Simulation summary

According to TASK, ordered Hg₀.₈Cd₀.₂S in No. 119 has a m_e* of 0.08 m_e.
According to r2SCAN meta-GGA, LiRbK₂OI₂ in No. 107 has a m_e* of 0.39 m_e.
According to MACE-MPA-0 (machine-learned potential), ordered Sb₀.₅As₁.₅Ga₀.₅Al₀.₅ in No. 20 (remark: doubtful: it relaxed to a cell whose proportions differ from the given one's by over 8%; without LO-TO splitting) has a highest-frequency Γ mode without LO–TO splitting of 319 1/cm.
According to r2SCAN meta-GGA, SrLaAg₂As₂ in No. 164 (using the SrLaAg₂Sb₂ cell parameters) has a calculated E_gap of 0.00 eV.
According to DFT (PBEsol), LuAgZn₂ in No. 225 has a density of electronic states g(E) within roughly 0.2 eV on either side of the Fermi level of 0.344 states/eV per atom, an average Fermi velocity of 7.052 10⁵ m/s, a G_VRH of 31.53 GPa, an E_VRH of 84.99 GPa, a direction-averaged Drude plasma frequency of 5.279 eV and a directionally averaged resistivity–mean free path product of 13.36 10⁻¹⁶ Ω m².
According to DFT (PBEsol), NbW in No. 227 (uniaxial strain ∥ [001]: -3%) has a density of electronic states g(E) within roughly 0.2 eV on either side of the Fermi level of 0.614 states/eV per atom, an average Fermi velocity of 7.671 10⁵ m/s, a ΔE vs. the undeformed cell of 15.70 meV atom⁻¹ and a uniaxial normal stress (compression negative) of -10.27 GPa.
At the r2SCAN meta-GGA level, LaScS₂ in No. 123 shows a formation enthalpy of -2.12 eV atom⁻¹.
At the rVV10 level, Sr₂SnI₆ in No. 12 (under biaxial strain of +3% in the (001) plane, other dimensions fixed) (remark: without LO-TO splitting) shows a highest-frequency Γ mode without LO–TO splitting of 134 1/cm.
At the DFT (PBEsol) level, SrLuAgSe3 in C2/m shows a m_h* (harmonic average over directions) of 0.282 m_e, a G_VRH of 27.48 GPa, an E_VRH of 71.02 GPa, a maximum zone-centre vibrational frequency of the computational cell of 188.8 1/cm, a Poisson's ratio (Voigt–Reuss–Hill average) of 0.292 and a longitudinal acoustic velocity (polycrystalline average) of 3.699 km/s.
At the r2SCAN meta-GGA level, Rb₂SeCl₄IBr in No. 107 (shear strain of +1.5% between the [100] and [001] directions) shows an average high-frequency dielectric constant of 3.832 and an orientationally averaged refractive index in the long-wavelength limit of 1.958.
At the DD-RSH-CAM level, AuSiAs in No. 160 (uniaxial strain ∥ [112̄0]: +3%) shows a calculated E_gap of 1.11 eV.
According to DFT (PBEsol), CrMo3Ru2 in R-3m has a V/N of 14.4 Å³ per atom.